crystal & symmetry & theory & remark & energy difference ΔE with respect to the P4/mmm phase [meV/atom] \\
\hline
TaPt & R-3m & SCAN & doubtful: it includes the strain energy of another functional's geometry & 397.8 \\
orthorhombic InTa₃ & Cmmm & PET-OMat-S (machine-learned potential) & - & 22.72 \\
rhombohedral ordered SrSe₀.₅Te₀.₅ & R3̄m & GGA-PBEsol & - & -25.67 \\
hexagonal HfScN₂ & P6₃/mmc & LDA & doubtful: it includes the strain energy of another functional's geometry & 85.72 \\